V2C on Si(110) was studied in r2SCAN with HSE06 band edges (remark: this method failed its lab check), where its electron barrier equals 0.51 eV and its hole barrier equals 0.61 eV.